DFT results

Crystal, Symmetry, Case, Method, Remark, ΔE_sub [eV]
rhombohedral CoMn₂TiO₆, R3, "cadmium on the manganese site (site 1 of 2), 1 in 8", DFT-r2SCAN, -, 3.21
orthorhombic Hf₂MoPtSi₂, Pmc2₁, "germanium on the silicon site (site 1 of 2), 1 in 8", DFT-r2SCAN, -, 0.52
monoclinic NbNi₂Al₅, C2/m, "iron on the nickel site, 1 in 8", vdW-DF2, doubtful: it includes the strain energy of another functional's geometry, 0.61
monoclinic Ga₂Al₂NP₃, Pm, "tin on the aluminum site (site 1 of 4), 1 in 8", DFT-PBEsol, -, 1.81
orthorhombic TiTaNbMo₆, Fmm2, "hafnium on the niobium site, 1 in 4", PET-MAD-S 1.6 (machine-learned potential), -, 0.21
epsilon-InSe, -, "aluminum on the indium site (site 2 of 2), 1 in 16", HSE06+D3(BJ), -, -0.35
monoclinic Sn₃Ge₅Si₄, Cm, "antimony on the tin site (next to 3 Ge and 1 Sn), 1 in 9", DFT-HSE06, doubtful, 0.54
rhombohedral Hf₅S₈, R3̄m, "bromine on the sulfur site (3-fold site), 1 in 16", DFT-r2SCAN, -, 0.78
TiTaWAl, F-43m, "Zr substituting for Ti, 1 in 8", PET-OMat-S (machine-learned potential), -, 0.41
CdI2-type ZrTe₂, -, "palladium on the zirconium site, 1 in 9", rVV10, -, 2.53
tetragonal Ti₂MoPd, P4/mmm, "tungsten on the molybdenum site, 1 in 8", r2SCAN+rVV10, -, 0.33
stannite-type Cu₂HgSnTe₄, -, "iron on the copper site, 1 in 8", DFT-PBEsol, -, 0.92
InAs, -, "titanium on the indium site, 1 in 16", DFT-HSE06, doubtful: it includes the strain energy of another functional's geometry, 0.33
hexagonal Hf₄ZnN₃, P6₃/mmc, "fluorine on the nitrogen site (site 2 of 2), 1 in 18", DFT-r2SCAN, doubtful, 1.39
orthorhombic AgHgSI, P2₁2₁2₁, "bromine on the iodine site, 1 in 8", DFT (LDA), doubtful: it includes the strain energy of another functional's geometry, -0.15
tetragonal CuTi₂Te₄, I4₁/amd, "indium on the copper site, 1 in 4", MACE-MPA-0 (machine-learned potential), -, 0.24
SrLa2InN, P2/m, "Al substituting for In, 1 in 6", DFT-r2SCAN, -, 0.87
Ga6AlAs4Sb3, Cm, "Si substituting for Sb (site 3 of 3), 1 in 9", r2SCAN+SOC, doubtful: it includes the strain energy of another functional's geometry, 0.65
TaMoSiC3, P3m1, "Ge substituting for C (next to 3 Mo and 1 Ta), 1 in 12", DFT (LDA), doubtful: it includes the strain energy of another functional's geometry, 0.54
GaN, -, "vanadium on the gallium site, 1 in 24", DFT (LDA), doubtful: it includes the strain energy of another functional's geometry, 0.79
monoclinic Mg₄LaZn₈, C2/m, "manganese on the magnesium site, 1 in 8", DFT-r2SCAN, -, 0.23
rhombohedral Pt₃In₄, R3̄m, "magnesium on the indium site (7-fold site), 1 in 16", DFT-r2SCAN, -, -0.35
rhombohedral Sc₄PtAu₂Zn, R3̄m, "nickel on the platinum site, 1 in 4", SevenNet-0 (machine-learned potential), -, 1.68
monoclinic RhCoCuAl₃, C2, "gold on the rhodium site, 1 in 4", SevenNet-l3i5 (machine-learned potential), -, 1.87